First-principles data

We ran hybrid DFT (HSE06) on Cd on the Cu site (CdCu) in Cu2Al3 (space group P-3m1) (1 in 12) and found that its mean density of states in a window of roughly ±0.4 eV centred on EF is 0.238 states/eV per atom. We ran r2SCAN+SOC on Y2ScAu2 (space group P4/mbm) (remark: doubtful: it includes the strain energy of another functional's geometry) and found that its ΔEf is -0.81 eV atom⁻¹. We ran DD-PBE0 on Re on the Ta site (ReTa) in Ba4Ta2O9 (space group P6_3/m) (1 in 4) and found that its total spin magnetic moment of the cell is 2 μ_B and its max. atomic spin moment ms is 1.585 μ_B. When Ni2In3 (space group P-3m1) is calculated with HSE03, the mean density of states in a window of roughly ±0.4 eV centred on EF is 0.286 states/eV per atom. We ran DFT-LDA on Ta substituting for W in WOCl4 (space group I4) (1 in 5) (remark: doubtful: the moment doesn't fit the electron count, so bands are partly filled on this k-mesh) and found that its total spin magnetic moment of the cell is 0.838 μ_B and its max. atomic spin moment ms is 0.065 μ_B. We ran hybrid DFT (HSE06) on BaCa2ScTi2O9 (space group P-3m1) (remark: doubtful: the cell and its end members may not have kept one structure) and found that its excess enthalpy over a mechanical mixture of P-3m1 Ba3ScTi2O9 and P-3m1 Ca3ScTi2O9 is 14.89 meV per atom. We ran hybrid DFT (HSE06) on Cd substituting for Hg in HgPo (space group P3121) (16.7% Cd) and found that its calculated largest spacing between adjacent energy levels near the Fermi level is 0.711 eV and its calculated electronic gap between occupied and empty levels is 0.711 eV. We ran DFT (r2SCAN) on a neutral vacant H site (Va_H) (site 1 of 2) in RbH4VO2F4 (space group C2/c) (24-atom cell) and found that its mean radial displacement of the defect's first coordination shell (positive outward) is 0.240 Å and its displacement d_max of the most displaced host atom is 0.361 Å. We ran EAM (force field) on TaW4Mo5 (space group P4/mmm) and found that its c44 is 125.7 GPa, its Poisson's ratio (Hill) is 0.303, its isotropic aggregate VP is 5.574 km/s, its isotropic aggregate VS is 2.961 km/s and its θD from the mean sound velocity is 390.6 K. We ran DFT (PBEsol) on Ru2CoAl3 (space group P4/mmm) and found that its mean density of states in a window of roughly ±0.2 eV centred on EF is 0.663 states/eV per atom, its shear modulus (VRH average) is 116.2 GPa, its Young's modulus (Voigt–Reuss–Hill average) is 294.1 GPa, its c11 is 325.8 GPa, its c12 is 145.9 GPa and its c13 is 148.9 GPa. When Ta2VO6 (space group P42/mnm) is calculated with DFT-LDA (remark: not the ground state), the max. atomic spin moment ms is 2.183 μ_B. We ran MACE-MPA-0 (machine-learned potential) on Ni2ZnSnPb3 (space group Cm) and found that its excess enthalpy over a mechanical mixture of R-3m Ni2ZnSn4 and R-3m Ni2ZnPb4 is 5.128 meV per atom. When SrWGaO5 (space group C2/c) is calculated with DFT (r2SCAN), the calculated Eg is 0.00 eV. We ran hybrid DFT (HSE06) on MnFe6Co7 (space group P2/m) (remark: doubtful: it includes the strain energy of another functional's geometry) and found that its ΔEf is -0.18 eV atom⁻¹. We ran BEEF-vdW on HfCrAl4 (space group Pmma) and found that its calculated Eg is 0.00 eV. We ran hybrid DFT (HSE06) on Y4MnRe5Ni2Si8 (space group I-42m) (remark: doubtful: the cell isn't fully relaxed) and found that its net magnetization is 0.23 μ_B/atom. When MgHg4STeSe3 (space group Pm) is calculated with DFT (PBEsol), the ΔEf is -0.34 eV atom⁻¹. We ran vdW-DF3-opt2 on the (110) facet of SrCa2Zn3 (space group P4/mmm) (5.2 Å film) and found that its calculated Eg is 0.00 eV. When K2LiGaP2 (space group Ibam) is calculated with DFT (PBEsol), the one-third of the trace of the high-frequency dielectric tensor is 6.722 and the static refractive index n(0) averaged over directions is 2.593. When the (110) facet of TiMnRuAl (space group F-43m) (8.4 Å film) is calculated with rev-vdW-DF2 (remark: doubtful: it includes the strain energy of another functional's geometry), the E_surf is 2.43 J/m². We ran vdW-DF2 on Ba4GeP (space group Fddd) and found that its mean density of states in a window of roughly ±0.4 eV centred on EF is 0.643 states/eV per atom. When a neutral Cl interstitial in Li6PO5Cl (space group F-43m) (52-atom cell) is calculated with DFT (r2SCAN), the displacement d_max of the most displaced host atom is 0.268 Å. We ran DFT-LDA on Cu2GeS3 (space group Imm2) and found that its mean density of states in a window of roughly ±0.4 eV centred on EF is 0.128 states/eV per atom. When La2Y2Sn2O (space group I4/mmm) is calculated with DFT (r2SCAN), the a-axis length is 4.689 Å and the c is 17.19 Å.